* OH-functionalized amorphous SiO2 (4.1 groups/nm²), reaction (O)2Si(OEt)2* + H2O → (O)2Si(OH)(OEt)* + EtOH (co-reactant's ligand exchange; following O-H* + Si(OEt)4 → O-Si(OEt)3* + EtOH and then O-H* + O-Si(OEt)3* → (O)2Si(OEt)2* + EtOH; the grafted Si is bonded to two O of the surface), simulation cell of area 1.45 nm²: rev-vdW-DF2//r2SCAN+rVV10 (remark: r2SCAN+rVV10 missed its lab check on barriers; one patch of a glass that a learned potential made) activation barrier (from the adsorbed state) 1.14 eV, transition-state energy (relative to the separated reactants) 0.67 eV, reverse barrier (from the adsorbed products) 1.10 eV